Simulation summary

wurtzite AlN (space group P6_3mc, no. 186), nearest-neighbor Be_Al–Ca_Al pair, charge -1, spin 1/2, about C1 symmetry, nucleus: Al with 4 N at 1.85 to 1.92 Å, 1.92 Å from the atom with the most spin by DD-PBE0 on HSE06 geometries (remark: the isotropic part lacks core polarization) => isotropic ²⁷Al hyperfine coupling a -22.5 MHz, axial ²⁷Al hyperfine coupling b (A∥ = a + 2b) 0.84 MHz
α-Al2O3 (space group R-3c, no. 167), nearest-neighbor Mg_Al–Zn_Al pair, charge -1, spin 1/2, about C1 symmetry, nucleus: Al with 6 O at 1.86 to 1.97 Å, 1.86 Å from the atom with the most spin by PBEsol on HSE06 geometries (remark: HSE06, which gave the structure, may spread the hole too far; the isotropic part lacks core polarization) => isotropic ²⁷Al hyperfine coupling a -10.5 MHz, axial ²⁷Al hyperfine coupling b (A∥ = a + 2b) 0.55 MHz
HfZrO4 (space group Pc), Al on Zr's site next to interstitial H, polar orthorhombic phase, Hf and Zr in alternate (001) planes, charge +1, spin 1/2, about C1 symmetry, nucleus: Al with 5 O at 1.85 to 1.97 Å and 1 H at 2.13 Å, part of the defect, 2.52 Å from the atom with the most spin by PBEsol on HSE06 geometries (remark: a lower, rearranged state exists; the isotropic part lacks core polarization) => isotropic ²⁷Al hyperfine coupling a -5.08 MHz, axial ²⁷Al hyperfine coupling b (A∥ = a + 2b) 0.60 MHz